Computed values

formula  symmetry  case  functional  remark  result
LaRh2B2N (100) surface  I4/mmm, no. 139  5.8-Å-thick slab  DFT (PBEsol)  -  work function 3.98 eV
YbRu2Ge2  I4/mmm, no. 139  -  hybrid DFT (HSE06)  -  density of states within about 0.2 eV of the Fermi level 0.299 states/eV per atom
Mo2V2S3Te5  P3m1, no. 156  neutral vanadium antisite on the Te site (site 5 of 5), 36 atoms/cell  SOGGA  -  density of states within about 0.4 eV of the Fermi level 0.432 states/eV per atom; spin polarisation near the Fermi level -7.47 %; net spin moment of the cell 2.723 μB; largest spin moment on one atom 0.850 μB
ZrS2 (zirconium disulphide)  -  vanadium replacing Zr in a sheet, V doping level: 25%  hybrid DFT (HSE06)  -  electron affinity 6.64 eV
FeCo2 (110) surface  C2/m, no. 12  10.2-Å-thick slab  DFT (r2SCAN)  doubtful  spin polarisation near the Fermi level -60.48 %
Y2CuSe  Cmcm  (100) surface, 3.9 Å film  DFT (r2SCAN)  -  mean distance to the nearest neighbour 2.752 Å; distance between the film's outermost nuclei 2.761 Å; shortest distance between two atoms 2.679 Å
Ti5C4O  Immm, no. 71  -  hybrid DFT (HSE06)  -  density of states within about 0.2 eV of the Fermi level 0.195 states/eV per atom
RbLiCuAs  P21/m, no. 11  -  DFT (PBEsol)  -  shear modulus (Hill average) 11.66 GPa; Young's modulus (Hill average) 30.26 GPa; highest zone-centre vibration of the computed cell 354.0 cm⁻¹; Poisson's ratio (Hill average) 0.298; longitudinal speed of sound in a polycrystal 3.257 km/s; transverse speed of sound in a polycrystal 1.748 km/s
Ru2Co3Cu5  P-6m2, no. 187  -  DFT (PBEsol)  -  lattice constant a 2.563 Å; lattice constant c 20.30 Å
ScGe  Pnma  -  WC  doubtful: it includes the strain energy of another functional's geometry  formation energy -0.91 eV/atom
W4Mo3 (11-20) surface  R3m, no. 160  11.1-Å-thick slab  hybrid DFT (HSE06)  -  density of states within about 0.2 eV of the Fermi level 0.509 states/eV per atom
L21 Co2FeSi  -  W replacing Fe (W_Fe), site fraction 1/8  PBEsol+DMFT  -  largest lasting moment of a d shell in the paramagnet 2.515 μB; largest instantaneous moment of a d shell 2.718 μB
Ti4Ru5Ga  P4/mmm, no. 123  -  hybrid DFT (HSE06)  -  density of states within about 0.4 eV of the Fermi level 0.185 states/eV per atom
TaPd3  -  (10-10)-oriented film, approximately 14 Å in thickness, {10-10}-oriented in the parent hexagonal frame, nickel in place of the outermost palladium  DFT (r2SCAN)  -  work function 4.84 eV
Rb2SrCdAs2  P-4m2  neutral Sr-on-Rb antisite, 24-atom cell  hybrid DFT (HSE06)  -  calculated widest gap near the Fermi level 0.751 eV; calculated gap between filled and empty levels 0.000 eV
Zr5Ru  P4/mmm  (110) surface, 4.6 Å film  EV93  -  work function 3.39 eV